Computed values

platinous sulfide (space group P4<sub>2</sub>/m), +2% (100) biaxial strain / PBEsol / E<sub>strain</sub>: 8.650 meV atom⁻¹ / avg. in-plane stress (+ = tension): 4.076 GPa